First-principles data

rMS-RPBEl run on tetragonal W3Pd2 (I4/mmm, no. 139) finished: volume = 15.2 A^3/atom
SevenNet-0 (machine-learned potential) run on CaLi (Pm-3m) finished: volume = 31.3 A^3/atom
WC run on cubic CrIr2Ge (Fm-3m, no. 225) finished: volume = 13.9 A^3/atom
r²SCAN run on Cu2C3S3 (P-1), at 6 GPa finished: volume = 13.1 A^3/atom